Simulation summary

Task: estimate the r2SCAN result for the (001) surface of orthorhombic NdIrIn₂ in Cmcm, no. 63 (In termination above NdIr).
Answer: isotropic part of the surface stress tensor (positive for tension) 1.5 N/m

Task: estimate the r2SCAN result for the (0001) surface of rhombohedral ScTa₄C₅ in R3̄m, no. 166 (half a plane of Sc termination above C).
Answer: isotropic part of the surface stress tensor (positive for tension) 0.6 N/m

Task: estimate the r2SCAN result for the (100) surface of Tb3InS6 in Pnnm (ending in S over half a plane of Tb, TbS and 2 S) (remark: 4f levels left out).
Answer: isotropic part of the surface stress tensor (positive for tension) 0.0 N/m

Task: estimate the r²SCAN+rVV10 result for the (0001) surface of trigonal BaCaAg₂As₂ in P3̄m1, no. 164 (half a plane of Ba termination above As) (remark: The ionisation energy lies outside the usual range, so it may be wrong).
Answer: isotropic part of the surface stress tensor (positive for tension) 0.4 N/m

Task: estimate the r2SCAN result for the (100) surface of orthorhombic Li₄Ce₃Ge₄ in Immm, no. 71 (Li₄Ce₃Ge₄ termination above Li₄Ce₃Ge₄).
Answer: isotropic part of the surface stress tensor (positive for tension) 0.4 N/m

Q: What does r2SCAN give for the (100) surface of orthorhombic MgAlSi in Pnma, no. 62 (Mg termination above Al)?
A: The isotropic part of the surface stress tensor (positive for tension) is 1.5 N/m.

Q: What does r2SCAN give for the (010) surface of orthorhombic Li₄Si₂H in Cmmm, no. 65 (half a plane of Li₂H termination above Li)?
A: The isotropic part of the surface stress tensor (positive for tension) is 0.3 N/m.

Q: What does r2SCAN give for the (001) surface of SrAg2Sn2 in I4/mmm (ending in half a plane of Sr over Sn)?
A: The isotropic part of the surface stress tensor (positive for tension) is 0.2 N/m.

Task: estimate the r2SCAN result for the (101) surface of Ba2MnZn2As2O2 in I4/mmm (ending in half a plane of MnO over As).
Answer: isotropic part of the surface stress tensor (positive for tension) 1.0 N/m

Task: estimate the r2SCAN result for the (0001) surface of trigonal ScZr₂N₃ in P3̄m1, no. 164 (half a plane of Sc termination above N).
Answer: isotropic part of the surface stress tensor (positive for tension) -0.8 N/m

Task: estimate the r2SCAN result for the (011̄2) surface of rhombohedral Bi₆ZrO₁₂ in R3̄, no. 148 (Bi termination above 2 O).
Answer: isotropic part of the surface stress tensor (positive for tension) 0.4 N/m

Task: estimate the r2SCAN result for the (101̄0) surface of hexagonal Zr₅Pb₃Se in P6₃/mcm, no. 193 (Pb termination above Zr).
Answer: isotropic part of the surface stress tensor (positive for tension) 2.7 N/m

Q: What does r2SCAN give for the (001) surface of orthorhombic Ca₂ZnSi₃ in Fmmm, no. 69 (half a plane of Ca termination above ZnSi)?
A: The isotropic part of the surface stress tensor (positive for tension) is 0.6 N/m.

Task: estimate the r2SCAN result for the (011) surface of Ag2W2O7 in P-1 (ending in Ag over O).
Answer: isotropic part of the surface stress tensor (positive for tension) -1.1 N/m

Task: estimate the r²SCAN+rVV10 result for the (100) surface of SrPd2Bi2 in P21/m (ending in Bi over SrPdBi).
Answer: isotropic part of the surface stress tensor (positive for tension) 1.4 N/m

Task: estimate the r2SCAN result for the (100) surface of PrAsSe in P4/nmm (ending in half a plane of PrAsSe over PrAsSe).
Answer: isotropic part of the surface stress tensor (positive for tension) 0.7 N/m

Q: What does r²SCAN+rVV10 give for the (101) surface of Pb(AsF6)F in P-1 (ending in F over Pb and F)?
A: The isotropic part of the surface stress tensor (positive for tension) is 0.2 N/m.

Q: What does r2SCAN give for the (010) surface of orthorhombic Mn₂B₃ in Cmcm, no. 63 (Mn termination above B)?
A: The isotropic part of the surface stress tensor (positive for tension) is 1.6 N/m.

Task: estimate the r2SCAN result for the (101) surface of orthorhombic SrIrIn₄ in Pmma, no. 51 (half a plane of In termination above Sr).
Answer: isotropic part of the surface stress tensor (positive for tension) 0.9 N/m

Q: What does r2SCAN give for the (001) surface of monoclinic Sr₂BN₂I in P2₁/m, no. 11 (SrNI termination above B)?
A: The isotropic part of the surface stress tensor (positive for tension) is 0.3 N/m.

Task: estimate the r²SCAN+rVV10 result for the (101) surface of tetragonal LaAuBi₂ in P4/nmm, no. 129 (Bi termination above AuBi).
Answer: isotropic part of the surface stress tensor (positive for tension) 0.3 N/m

Q: What does r2SCAN give for the (100) surface of tetragonal Mg₂InGa₂ in P4/mbm, no. 127 (half a plane of In termination above Ga)?
A: The isotropic part of the surface stress tensor (positive for tension) is 0.9 N/m.

Q: What does r2SCAN give for the (112) surface of Ca2MnPt3Ge4 in P-4m2 (ending in PtGe over Ca2MnPtGe2)?
A: The isotropic part of the surface stress tensor (positive for tension) is 1.3 N/m.

Q: What does r²SCAN+rVV10 give for the (10-11) surface of InGeTe3 in P-31m (ending in Te over In)?
A: The isotropic part of the surface stress tensor (positive for tension) is 0.3 N/m.